DFT results

We ran MACE-MPA-0 (machine-learned potential) on ordered Ta0.5Nb0.5Mo in Pmmm and found that its lowest optical phonon at the zone centre (negative if imaginary) is 141.8 cm⁻¹. We ran vdW-DF2 on MgCoPb in P4/nmm and found that its lowest optical phonon at the zone centre (negative if imaginary) is 61.04 cm⁻¹. We ran PET-MAD-S 1.6+D3(BJ) (machine-learned potential) on cinnabar-type mercury selenide (under 1 GPa pressure) and found that its lowest optical phonon at the zone centre (negative if imaginary) is 33.22 cm⁻¹. We ran PET-OMat-S (machine-learned potential) on V4CdO10 in Amm2 and found that its lowest optical phonon at the zone centre (negative if imaginary) is 66.35 cm⁻¹. We ran BEEF-vdW on Ba4CuAuBi2 in P4/mmm and found that its lowest optical phonon at the zone centre (negative if imaginary) is 34.66 cm⁻¹. When ZnNi5 in Cmmm is calculated with SevenNet-0 (machine-learned potential), the lowest optical phonon at the zone centre (negative if imaginary) is 152.5 cm⁻¹. When InB2P2Sb in P3m1 is calculated with PET-OMAD-S (machine-learned potential), the lowest optical phonon at the zone centre (negative if imaginary) is 74.38 cm⁻¹. When La2Ni4ZnTl3 in P-4m2 is calculated with MACE-MPA-0 (machine-learned potential), the lowest optical phonon at the zone centre (negative if imaginary) is -50.42 cm⁻¹. When CuTiNS in R-3m is calculated with PET-OMat-S (machine-learned potential), the lowest optical phonon at the zone centre (negative if imaginary) is 82.06 cm⁻¹. When Nb15Mo in Cmmm is calculated with MACE-MPA-0 (machine-learned potential), the lowest optical phonon at the zone centre (negative if imaginary) is 67.55 cm⁻¹. We ran SevenNet-l3i5 (machine-learned potential) on CuZnAlSe3 in Cm and found that its lowest optical phonon at the zone centre (negative if imaginary) is 61.28 cm⁻¹. We ran PBEsol on RuRhCo2Al4 in I4/mmm and found that its lowest optical phonon at the zone centre (negative if imaginary) is 178.4 cm⁻¹.